DFT-PBE gives the V$_{\mathrm{Sn}}^{×}$ defect in fluorite-type PtSn$_{2}$ (supercell of 24 atoms) (remark: doubtful) a N(E) within ~0.4 eV of E$_{F}$ of 0.386 states/eV per atom.
DFT-r2SCAN predicts that the Zr$_{\mathrm{Ti}}$ defect in rhombohedral TiNbC$_{2}$ (R$\bar{3}$m) (on 1 of 7 sublattice sites) has a N(E) within ~0.4 eV of E$_{F}$ of 0.302 states/eV per atom.
PBEsol+D3 predicts that the As$_{\mathrm{Se}}$ defect (next to 3 Cd and 3 Sn) in trigonal SnCd$_{2}$Se$_{2}$Te (P3m1) (on 1 of 8 sublattice sites) has a N(E) within ~0.4 eV of E$_{F}$ of 0.199 states/eV per atom.
DFT (LDA) predicts that monoclinic NbMoS$_{4}$ (Cm) (remark: doubtful) has a N(E) within ~0.4 eV of E$_{F}$ of 0.439 states/eV per atom.
r2SCAN+rVV10 predicts that the As$_{\mathrm{P}}$ defect in rhombohedral InP$_{3}$ (R$\bar{3}$m) (x_As = 16.7%) (remark: doubtful) has a N(E) within ~0.4 eV of E$_{F}$ of 0.115 states/eV per atom.
DFT-PBEsol predicts that rhombohedral Ni$_{4}$TiSi$_{3}$ (R3) has a N(E) within ~0.4 eV of E$_{F}$ of 0.592 states/eV per atom.
rVV10 gives the Sn$_{\mathrm{Ti}}$ defect in orthorhombic TiPBr (Pmmn) (on 1 of 8 sublattice sites) (remark: doubtful: the average over energy may be far from the value at the Fermi level itself, and can even change the other way) a N(E) within ~0.4 eV of E$_{F}$ of 0.303 states/eV per atom.
DFT-PBEsol predicts that tetragonal CsAg$_{4}$Se$_{3}$ (P4/mmm) has a N(E) within ~0.4 eV of E$_{F}$ of 0.380 states/eV per atom.
rev-vdW-DF2 predicts that trigonal HfPtSe$_{2}$Te$_{2}$ (P3m1) has a N(E) within ~0.4 eV of E$_{F}$ of 0.212 states/eV per atom.
DFT (LDA) predicts that P substituting for As (next to 4 Cu and 5 Mn) in Mn3CuAs2 (P4mm) (25% P) has a N(E) within ~0.4 eV of E$_{F}$ of 0.698 states/eV per atom, a spin polarisation of the electronic states near the Fermi level of -28.53 %, a net spin magnetic moment per cell of 12.66 μ_B and a largest on-site spin moment of 2.834 μ_B.
optB86b-vdW predicts that Ta substituting for Zr in ZrV2 (I41/amd) (under +2.4% of biaxial strain in the (001) plane, 25% Ta) has a N(E) within ~0.4 eV of E$_{F}$ of 1.623 states/eV per atom.
DFT (LDA) predicts that trigonal Pt$_{2}$S$_{2}$SeTe (P3m1) has a N(E) within ~0.4 eV of E$_{F}$ of 0.275 states/eV per atom.
revPBE predicts that Pt3Rh (Pm-3m) (remark: doubtful: the average over energy may be far from the value at the Fermi level itself, and can even change the other way) has a N(E) within ~0.4 eV of E$_{F}$ of 1.574 states/eV per atom.
DFT-r2SCAN gives monoclinic ordered Pt$_{3}$Si$_{0.5}$Ge$_{1.5}$ (C2/m) a N(E) within ~0.4 eV of E$_{F}$ of 0.349 states/eV per atom.
DFT-PBEsol gives rhombohedral ordered Sn$_{0.5}$Ge$_{0.25}$Si$_{0.25}$ (R3m) a N(E) within ~0.4 eV of E$_{F}$ of 0.054 states/eV per atom.
DFT-r2SCAN gives HfTaC2 (Cm) a N(E) within ~0.4 eV of E$_{F}$ of 0.241 states/eV per atom.
optB88-vdW gives the P$_{\mathrm{C}}$ defect in hexagonal TiC (P6$_{3}$/mmc) (on 1 of 16 sublattice sites) a N(E) within ~0.4 eV of E$_{F}$ of 0.194 states/eV per atom.
PBE+D3(BJ) gives monoclinic Mo4SSeTe6 (Pm, no. 6) a N(E) within ~0.4 eV of E$_{F}$ of 0.364 states/eV per atom.
DFT-PBE predicts that cubic CaHgBi (F$\bar{4}$3m) has a N(E) within ~0.4 eV of E$_{F}$ of 0.548 states/eV per atom.
PBE+D3(BJ) gives monoclinic Nb$_{2}$Sn$_{2}$S$_{5}$ClSe$_{2}$ (Cm) (far configuration) a N(E) within ~0.4 eV of E$_{F}$ of 0.411 states/eV per atom.
DFT-PBEsol predicts that the Ga$_{\mathrm{Sn}}$ defect in orthorhombic Rh$_{2}$Sn (Pnma) (on 1 of 8 sublattice sites) has a N(E) within ~0.4 eV of E$_{F}$ of 0.736 states/eV per atom.
WC predicts that trigonal CoRu$_{2}$Al$_{3}$ (P$\bar{3}$m1) (remark: doubtful) has a N(E) within ~0.4 eV of E$_{F}$ of 0.636 states/eV per atom.
DFT-r2SCAN predicts that Cd substituting for Tl in L12 LaTl3 (Pm-3m) (1 in 24) (remark: doubtful) has a N(E) within ~0.4 eV of E$_{F}$ of 0.425 states/eV per atom.
DFT-r2SCAN predicts that hexagonal MgMn$_{6}$SnGe$_{5}$ (P$\bar{6}$m2) has a N(E) within ~0.4 eV of E$_{F}$ of 0.450 states/eV per atom, a spin polarisation of the electronic states near the Fermi level of -6.27 %, a largest on-site spin moment of 2.671 μ_B and a mixing energy relative to MgMn$_{6}$Sn$_{6}$ and MgMn$_{6}$Ge$_{6}$ in the P6/mmm structure of 26.48 meV per atom.